DFT results

Crystal & Space group & Case & Theory & Remark & Energy of formation [eV] \\
\hline
trigonal MgPb$_{2}$S$_{2}$Se & P3m1, No. 156 & neutral sulfur vacancy (V$_{S}$) (next to 3 Mg and 3 Pb), vs. pure elements, 24 atoms/cell & BLYP & doubtful: it includes the strain energy of another functional's geometry & 2.32 \\
tetragonal LiCuIn$_{2}$S$_{4}$ & I$\bar{4}$, No. 82 & neutral lithium vacancy (V$_{Li}$), vs. pure elements, 40 atoms/cell & HSE06 & doubtful: it includes the strain energy of another functional's geometry & 3.78 \\
tetragonal TiNi$_{6}$Ge & P4/mmm, No. 123 & neutral antisite germanium on the titanium sublattice (Ge$_{Ti}$), vs. pure elements, 32 atoms/cell & HSE06 & doubtful: it includes the strain energy of another functional's geometry & 0.90 \\
Fe4Pt3Ni5 & P4/mmm & neutral Pt vacancy (next to 8 Fe and 4 Ni), 48-atom cell, from the pure elements & r²SCAN & - & 2.99 \\